According to GGA-PBE, cubic Ta₃Co₂NiB (Fd3̄m, no. 227) has a volume of 13.3 Å³/atom. At the PBE+U level, rhombohedral Co₂FeAl₃O₈ (R3̄m, no. 166) shows a formation energy of -2.56 eV/atom. According to PBE+U, tetragonal Li₂ZnV₂O₇ (P4̄2₁m, no. 113) has a largest spin moment on one atom of 0.000 μB. According to PBE+D3(BJ), rhombohedral BiSbSeTe₂ (R3m, no. 160) has a volume of 30.5 Å³/atom. According to r²SCAN, a sheet of GaTe (+6% in-plane uniaxial strain perpendicular to the shortest lattice vector) has a calculated smallest direct gap of 1.687 eV. Experiment gives GeO2 (P3221) a band gap of 6.6 eV (hexagonal, quartz type). According to SCAN, quartz-type GeO₂ has a calculated smallest direct gap of 4.029 eV. According to LDA, Mn2HgCd (Fm-3m) (+2.4% uniaxial strain along [111], other dimensions held) has a net magnetic moment of 0.00 μB/atom. As measured, Au (ccp, Fm-3m) has a density of 19.32 g/cm³ (293 K). According to GGA-PBEsol, Au (R-3m) has a density of 19.23 g/cm³, a mean distance to the nearest neighbour of 2.865 Å, a lattice constant a of 2.865 Å, a lattice constant c of 21.54 Å and a mean distance from the Au site to its 12 nearest neighbours of 2.887 Å. According to GGA-PBE, cubic ordered In₀.₂₅Al₀.₇₅As (P4̄3m, no. 215) ([001] axis strained uniaxially by +0.75%) has a volume of 25.0 Å³/atom. At the r2SCAN+D3(BJ)-ATM level, cubic Cs₃Sb (Fm3̄m, no. 225) (at 2 GPa) (remark: without LO-TO splitting) shows a highest zone-center phonon frequency of 92 cm-1. According to AM05, hexagonal CrN (P6₃/mmc, no. 194) (remark: doubtful) has a density of states within about 0.2 eV of the Fermi level of 0.735 states/eV per atom and a mean Fermi velocity of 3.519 10⁵ m/s. Measurements on BaTiO3 (P4mm) find a smallest direct gap of 3.05 eV (298 K, optical absorption). At the LAK level, tetragonal BaTiO3 (P4mm) shows a calculated smallest direct gap of 2.771 eV. At the PBE+D3(BJ) level, mitrofanovite Pt3Te4 (R-3m) (+1.6% biaxial strain in the (0001) plane) shows a strain normal to the (0001) plane of -1.861 %. According to PBE+U, orthorhombic CsFeInF₆ (Imma, no. 74) has a lattice constant a of 7.557 Å, a lattice constant b of 7.964 Å and a lattice constant c of 11.10 Å. According to PBE+D3(BJ), SnPtTe4 (P2/m) (+2% uniaxial strain along [010]) has a density of states within about 0.2 eV of the Fermi level of 0.367 states/eV per atom, an energy relative to the unstrained cell of 2.618 meV/atom and a uniaxial stress, positive in tension of 1.528 GPa. According to HSEsol, α-TiNBr (Pmmn, no. 59) (under biaxial strain of +1.5% in the (001) plane) has a calculated band gap of 1.39 eV. At the GGA-PBEsol level, a sheet of AgBP₂S₆ (isotropic in-plane strain of +1.5%) shows a hole mass (harmonic mean over directions) of 0.923 m_e. According to GGA-PBE, monoclinic GaAl₂N₃ (Cm, no. 8) has a hole mass (harmonic mean over directions) of 0.652 m_e. At the HSE level, GaAlAsSb (P3m1) (+2% biaxial strain in the (0001) plane) shows a calculated smallest direct gap of 0.874 eV. According to GGA-PBEsol, Pb3CdSe4 (C2/m) (remark: doubtful) has a mean electron effective mass of 0.18 m_e. At the GGA-PBE level, K2CdSiSe4 (I-4) (+0.5% uniaxial strain along [110]) shows a lattice constant c of 8.761 Å, a density of 3.561 g/cm³, a mean distance to the nearest neighbour of 2.622 Å, a shortest distance from Se to its first shell of neighbours of 2.304 Å, a longest distance from Se to its first shell of neighbours of 2.304 Å and a mean transverse strain of -0.276 %. According to PW91, a sheet of PbSe has a lowest optical phonon at the zone centre (negative if imaginary) of 36.38 cm⁻¹. At the GGA-PBE level, trigonal W₂MoN₃ (P3m1, no. 156) shows a lattice constant a of 2.930 Å, a lattice constant c of 19.18 Å, a density of 11.78 g/cm³, a mean distance to the nearest neighbour of 1.997 Å, a shortest distance from Mo to its first shell of neighbours of 1.983 Å and a longest distance from Mo to its first shell of neighbours of 2.060 Å. According to GGA-PBEsol, orthorhombic ScIn₂AlN₄ (Cmmm, no. 65) has a volume of 11.3 Å³/atom. At the r²SCAN level, orthorhombic TaSi (Cmmm, no. 65) shows a density of states within about 0.2 eV of the Fermi level of 0.391 states/eV per atom, a mean Fermi velocity of 8.637 10⁵ m/s, a shear modulus (Hill average) of 98.38 GPa, a Young's modulus (Hill average) of 251.3 GPa, a Poisson's ratio (Hill average) of 0.277 and a longitudinal speed of sound in a polycrystal of 5.362 km/s. At the LDA level, monoclinic VSnAs₂Cl₂ (P2/m, no. 10) (at 1.5 GPa) shows a density of states within about 0.2 eV of the Fermi level of 0.569 states/eV per atom, a spin polarisation near the Fermi level of 27.47 % and a largest spin moment on one atom of 0.449 μB. At the GFN1-xTB (tight binding) level, GeSi7 (Pmm2) (at 3 GPa) (remark: without LO-TO splitting) shows a highest zone-center phonon frequency of 468 cm-1. At the r²SCAN level, tetragonal K₂PbSnF₆ (P4/mmm, no. 123) shows a volume of 21.1 Å³/atom. According to GFN1-xTB (tight binding), rhombohedral Ga₂Al₃P₂As₃ (R3m, no. 160) has a volume of 22.2 Å³/atom. At the GGA-PBE level, PbCuO2 (P4/mmm) shows a density of states within about 0.2 eV of the Fermi level of 0.310 states/eV per atom and a mean Fermi velocity of 4.949 10⁵ m/s. According to HSE06@PBE, GeSiO4 (C2) has a calculated band gap of 6.45 eV. At the GGA-PBE level, tetragonal Si₂CGe (P4̄m2, no. 115) shows a calculated band gap of 0.00 eV.